First-principles data

B3LYP-D4/C-PCM gives the intermediate state in Ge-O bond cleavage by HCl(aq) in GeO2 modeled as the cluster Ge(OH)3-OGeH3 (3 further explicit waters, etchant at 1 mol/L, its parts already together, associative path; at this point: adduct) a r(Ge–O_leaving) of 1.924 Å, a Ge-Cl bond length (entering group) of 2.380 Å and an angle between the newly formed bond and the leaving-group bond of 179 °.
B3LYP-D4/C-PCM gives the second intermediate in the aqueous cleavage of the Ge-O bond of Ge(OH)3-OGe(OH)3 (a cluster model of GeO2) by NH3 (3 further explicit waters, etchant at 1 mol/L, associative path; at this point: adduct) a r(Ge–O_leaving) of 1.858 Å, a Ge-N bond length (entering group) of 2.052 Å and an angle between the newly formed bond and the leaving-group bond of 85 °.